DFT results

Compound  Case  Method  Remark  Result
amorphous Ga-Zn oxide (Ga:Zn = 1:5)  O atom (neighbours Ga at 1.80 Å (which has 4 O), Zn at 1.89 Å (4 O), Zn at 1.90 Å (4 O)), defect-free, quenched sample 3, 1 eV broadening, energy scale calibrated to ZnO's measured peak  r2SCAN with half a core hole  not checked against measurements; a learned potential made the glass  O K-edge absorption cross section at the 1st of 2 peaks 1.52 Mb; O K-edge XANES peak height (absolute cross section, 2nd of 2 peaks) 0.52 Mb
Zn2SnO4 (P4122) with Sb on 6.25% of the Sn sites (7.7×10²⁰ cm⁻³)  periodic array of neutral dopants, at the undoped r2SCAN lattice, no spin-orbit coupling  LAK on r2SCAN geometries  not checked against measurements  band velocity at the Fermi surface normalized to the undoped band's (corrected for the dopant array's band folding) 1; spectral weight of the band crossing E$_{F}$ after unfolding 97 %; relative Sb weight in the band's Fermi-surface states 4.6 %; contribution of the replaced host atom to the band at the Fermi surface before doping 1.4 %
Ge(110)–H (one H per surface Ge) after uptake of 17.7 O per nm²  removal of one surface atom as GeO(g), 1.36 nm² supercell  HSE06//r2SCAN+rVV10  not checked against measurements; a rebuilt layer, which a real surface needn't reach; an upper bound  removal energy at the easiest site found, with any ligands taken from the surface 3.41 eV
isolated Zn adatom at the B-type step (triangular microfacet) on Au(111)  -  GGA-PBEsol  the same calculation in r2SCAN+rVV10 missed its lab check on barriers  upper-terrace surface diffusion activation energy, hop mechanism 0.118 eV; activation energy for adatom hopping along the foot of the step 0.153 eV; hopping barrier for interlayer transport down the step, measured from the upper-edge site 0.168 eV; Ehrlich-Schwoebel (ES) barrier, hopping mechanism, as descent saddle minus terrace saddle -0.035 eV; E$_{ex}$ for descent of the step (from the upper edge) 0.174 eV; E$_{ES}$ (exchange), descent saddle relative to terrace saddle -0.029 eV